C8H7NO4 [P2_1/c] / r2SCAN+rVV10 / 2p orbital population per C atom (occupied states) 2.7 / carbon 2p band centre (filled states only, valence band top at zero) -4.05 eV / 1s orbital population per H atom (occupied states) 0.7 / hydrogen 1s band centre (filled states only, valence band top at zero) -4.65 eV / 2p orbital population per O atom (occupied states) 4.4 / oxygen 2p band centre (filled states only, valence band top at zero) -2.78 eV
CsNa4Au3F12 [Im-3] / r2SCAN / 5p orbital population per Cs atom (occupied states) 5.9 / Cs 5p-band center vs. E_F (occupied states) -7.02 eV / 5d orbital population per Au atom (occupied states) 8.9 / Au 5d-band center vs. E_F (occupied states) -3.62 eV / 2p orbital population per F atom (occupied states) 5.6 / F 2p-band center vs. E_F (occupied states) -4.46 eV
Sr2Co(SeO3)3 [P-1] / r2SCAN+U / 3d orbital population per Co atom (occupied states) 7.2 / cobalt 3d band centre (filled states only, valence band top at zero) -2.38 eV / 4p orbital population per Se atom (occupied states) 2.1 / selenium 4p band centre (filled states only, valence band top at zero) -5.17 eV / 2p orbital population per O atom (occupied states) 5.0 / oxygen 2p band centre (filled states only, valence band top at zero) -2.97 eV
ErZnIn [P63/mmc] / r2SCAN / 5p orbital population per In atom (occupied states) 2.9 / In 5p-band center vs. E_F (occupied states) -2.29 eV
LiAgH2F8 [P-1] / r2SCAN+rVV10 / 4d orbital population per Ag atom (occupied states) 8.3 / silver 4d band centre (filled states only, valence band top at zero) -5.34 eV / 1s orbital population per H atom (occupied states) 0.2 / hydrogen 1s band centre (filled states only, valence band top at zero) -4.81 eV / 2p orbital population per F atom (occupied states) 5.5 / fluorine 2p band centre (filled states only, valence band top at zero) -1.61 eV
SrLaMg [I4mm] / r2SCAN / 5d orbital population per La atom (occupied states) 2.7 / La 5d-band center vs. E_F (occupied states) -0.80 eV / 4f orbital population per La atom (occupied states) 0.1 / La 4f-band center vs. E_F (occupied states) -0.50 eV
NbNiGe2 [P4/nmm] / r2SCAN / 4d orbital population per Nb atom (occupied states) 4.4 / Nb 4d-band center vs. E_F (occupied states) -2.68 eV / 3d orbital population per Ni atom (occupied states) 8.9 / Ni 3d-band center vs. E_F (occupied states) -2.30 eV / 4s orbital population per Ge atom (occupied states) 1.3 / Ge 4s-band center vs. E_F (occupied states) -9.41 eV
AsIO5 [Cc] / r2SCAN / 2p orbital population per O atom (occupied states) 4.8 / oxygen 2p band centre (filled states only, valence band top at zero) -2.63 eV
C14H15NO3S [P2_1] / r2SCAN+rVV10 / 2p orbital population per C atom (occupied states) 2.9 / carbon 2p band centre (filled states only, valence band top at zero) -5.09 eV / 1s orbital population per H atom (occupied states) 0.7 / hydrogen 1s band centre (filled states only, valence band top at zero) -5.91 eV / 2p orbital population per O atom (occupied states) 4.6 / oxygen 2p band centre (filled states only, valence band top at zero) -4.34 eV
NiRuZnGa [Pmmm] / r2SCAN / 3d orbital population per Ni atom (occupied states) 9.0 / Ni 3d-band center vs. E_F (occupied states) -1.48 eV / 4d orbital population per Ru atom (occupied states) 7.7 / Ru 4d-band center vs. E_F (occupied states) -2.19 eV / 3d orbital population per Zn atom (occupied states) 9.9 / Zn 3d-band center vs. E_F (occupied states) -7.13 eV
SrPtGa2 [Cmcm] / r2SCAN / 5d orbital population per Pt atom (occupied states) 9.0 / Pt 5d-band center vs. E_F (occupied states) -3.70 eV / 4s orbital population per Ga atom (occupied states) 1.3 / Ga 4s-band center vs. E_F (occupied states) -6.31 eV / 4p orbital population per Ga atom (occupied states) 2.3 / Ga 4p-band center vs. E_F (occupied states) -2.93 eV
AgSbTeSe [Cm] / r2SCAN+rVV10 / 4d orbital population per Ag atom (occupied states) 9.9 / Ag 4d-band center vs. E_F (occupied states) -3.69 eV / 5s orbital population per Sb atom (occupied states) 1.8 / Sb 5s-band center vs. E_F (occupied states) -9.40 eV / 5p orbital population per Sb atom (occupied states) 2.8 / 5s orbital population per Te atom (occupied states) 1.8